LaPd3Zn2 (P6/mmm) by DFT-r2SCAN → L* 80, CIELAB a* 2, colour coordinate b* -1, CIE 1976 a,b chroma 2